Calculated properties

Zr₅Ru₄Al in P4/mmm
functional: DFT (r2SCAN)
mean Bader basin volume (Zr): 13.9 Å³
mean Bader basin volume (Ru): 21.6 Å³
mean Bader basin volume (Al): 21.1 Å³

AuGa4S7 in Pmn21
functional: r2SCAN+rVV10
mean Bader basin volume (Au): 29.8 Å³
mean Bader basin volume (Ga): 12.5 Å³
mean Bader basin volume (S): 28.2 Å³

quadruple perovskite ErCu₃Fe₄O₁₂
functional: r2SCAN+U
mean Bader basin volume (Er): 12.3 Å³
mean Bader basin volume (Cu): 9.2 Å³
mean Bader basin volume (Fe): 7.2 Å³
mean Bader basin volume (O): 10.9 Å³

Sr₂LaMg₂In₂ in R-3m
functional: DFT (r2SCAN)
mean Bader basin volume (Sr): 36.6 Å³
mean Bader basin volume (La): 26.8 Å³
mean Bader basin volume (Mg): 11.8 Å³
mean Bader basin volume (In): 61.7 Å³

Hf₃Ga₃Al₂ in Cmcm
functional: DFT (r2SCAN)
mean Bader basin volume (Hf): 16.3 Å³
mean Bader basin volume (Ga): 22.7 Å³
mean Bader basin volume (Al): 11.7 Å³

LiScZrS4 in Imma
functional: DFT (r2SCAN)
mean Bader basin volume (Li): 3.8 Å³
mean Bader basin volume (Sc): 10.1 Å³
mean Bader basin volume (Zr): 12.4 Å³
mean Bader basin volume (S): 31.0 Å³

Ba₂MnF₆ in I4/mmm
functional: r2SCAN+U
mean Bader basin volume (Ba): 23.9 Å³
mean Bader basin volume (Mn): 9.3 Å³
mean Bader basin volume (F): 14.2 Å³

Sr8IrPd2 in C2/m
functional: r2SCAN+rVV10
mean Bader basin volume (Sr): 38.0 Å³
mean Bader basin volume (Ir): 55.0 Å³
mean Bader basin volume (Pd): 48.5 Å³

VPd₅Cu₄ in Pmma
functional: DFT (r2SCAN)
mean Bader basin volume (V): 10.0 Å³
mean Bader basin volume (Pd): 16.1 Å³
mean Bader basin volume (Cu): 11.1 Å³

GaSnBr₅ in Cc
functional: r2SCAN+rVV10
mean Bader basin volume (Ga): 12.7 Å³
mean Bader basin volume (Sn): 27.9 Å³
mean Bader basin volume (Br): 38.9 Å³

Ho2CuGe4O12 in P-1
functional: r2SCAN+U
mean Bader basin volume (Ho): 13.1 Å³
mean Bader basin volume (Cu): 10.5 Å³
mean Bader basin volume (Ge): 7.8 Å³
mean Bader basin volume (O): 15.1 Å³

CeSnCl6 in P-31c
functional: r2SCAN+rVV10
mean Bader basin volume (Ce): 17.9 Å³
mean Bader basin volume (Sn): 20.6 Å³
mean Bader basin volume (Cl): 32.1 Å³

Ba2Au3Sn5 in C2/c
functional: DFT (r2SCAN)
mean Bader basin volume (Ba): 27.7 Å³
mean Bader basin volume (Au): 28.5 Å³
mean Bader basin volume (Sn): 26.5 Å³

Ti₃PdIn₄ in P4/mmm
functional: DFT (r2SCAN)
mean Bader basin volume (Ti): 14.1 Å³
mean Bader basin volume (Pd): 18.1 Å³
mean Bader basin volume (In): 22.5 Å³

Zr₆RhGa in R-3
functional: DFT (r2SCAN)
mean Bader basin volume (Zr): 18.5 Å³
mean Bader basin volume (Rh): 27.6 Å³
mean Bader basin volume (Ga): 24.9 Å³

Ti₃Co₄Ge₄ in Immm
functional: DFT (r2SCAN)
mean Bader basin volume (Ti): 10.5 Å³
mean Bader basin volume (Co): 12.7 Å³
mean Bader basin volume (Ge): 17.1 Å³

HfZr₂Pt in P4/mmm
functional: DFT (r2SCAN)
mean Bader basin volume (Hf): 22.1 Å³
mean Bader basin volume (Zr): 16.9 Å³
mean Bader basin volume (Pt): 24.9 Å³

SrCaIr₄ in F-43m
functional: DFT (r2SCAN)
mean Bader basin volume (Sr): 15.6 Å³
mean Bader basin volume (Ca): 12.3 Å³
mean Bader basin volume (Ir): 20.7 Å³

Ba₂Sr₃Pd₂ in C2/m
functional: DFT (r2SCAN)
mean Bader basin volume (Ba): 41.0 Å³
mean Bader basin volume (Sr): 34.5 Å³
mean Bader basin volume (Pd): 49.1 Å³

NaLi₂Rh₃O₆ in C2/m
functional: DFT (r2SCAN)
mean Bader basin volume (Na): 6.7 Å³
mean Bader basin volume (Li): 3.3 Å³
mean Bader basin volume (Rh): 12.0 Å³
mean Bader basin volume (O): 11.6 Å³

Pr₂ReC₂ in Pnma
functional: DFT (r2SCAN)
mean Bader basin volume (Pr): 20.6 Å³
mean Bader basin volume (Re): 22.2 Å³
mean Bader basin volume (C): 15.3 Å³

IrO₂F in Cc
functional: DFT (r2SCAN)
mean Bader basin volume (Ir): 11.3 Å³
mean Bader basin volume (O): 11.7 Å³
mean Bader basin volume (F): 11.3 Å³

TlPt₂Se₃ in P-3m1
functional: DFT (r2SCAN)
mean Bader basin volume (Tl): 28.4 Å³
mean Bader basin volume (Pt): 19.8 Å³
mean Bader basin volume (Se): 25.7 Å³

CoPt in Pmma
functional: DFT (r2SCAN)
mean Bader basin volume (Co): 9.9 Å³
mean Bader basin volume (Pt): 16.8 Å³

Mg₂Au₈Al in Immm
functional: DFT (r2SCAN)
mean Bader basin volume (Mg): 5.5 Å³
mean Bader basin volume (Au): 22.0 Å³
mean Bader basin volume (Al): 5.8 Å³

VOF₂ (vanadyl difluoride) in P2
functional: r2SCAN+U
mean Bader basin volume (V): 7.2 Å³
mean Bader basin volume (O): 15.2 Å³
mean Bader basin volume (F): 13.8 Å³

Sr₂NiRh₂ in Cmce
functional: DFT (r2SCAN)
mean Bader basin volume (Sr): 19.3 Å³
mean Bader basin volume (Ni): 20.0 Å³
mean Bader basin volume (Rh): 25.4 Å³

La₅CoZn₂ in Pbam
functional: DFT (r2SCAN)
mean Bader basin volume (La): 28.0 Å³
mean Bader basin volume (Co): 27.3 Å³
mean Bader basin volume (Zn): 31.5 Å³

Rb₃CdNp₂O₉ in P3m1
functional: r2SCAN+U
mean Bader basin volume (Rb): 22.1 Å³
mean Bader basin volume (Cd): 14.6 Å³
mean Bader basin volume (Np): 13.6 Å³
mean Bader basin volume (O): 14.3 Å³

MnRu₂Zn in P4/mmm
functional: DFT (r2SCAN)
mean Bader basin volume (Mn): 9.7 Å³
mean Bader basin volume (Ru): 16.2 Å³
mean Bader basin volume (Zn): 10.9 Å³

LaPt₂As₂ in P4/nmm
functional: DFT (r2SCAN)
mean Bader basin volume (La): 21.1 Å³
mean Bader basin volume (Pt): 21.4 Å³
mean Bader basin volume (As): 17.5 Å³

CaIn₂As in Amm2
functional: r2SCAN+rVV10
mean Bader basin volume (Ca): 14.7 Å³
mean Bader basin volume (In): 27.8 Å³
mean Bader basin volume (As): 32.5 Å³